Calculated properties

Formula, Case, Method, Remark, Shortest In–P bond length [Å], Maximum In–P bond length [Å], Distance from surface In to the bonded O atom of the adsorbate [Å]
bare InP(110), "surface In atom (bonded to 3 P, and to O of the adsorbate; 0.2 Å below the adsorbate-free surface's top heavy atom) beside the adsorbed product of the step H2O → OH* + H* (H2O dissociates at a bond to H), coverage 0.68 per nm²", r2SCAN+rVV10, the product may have lower forms, 2.52, 2.66, 2.01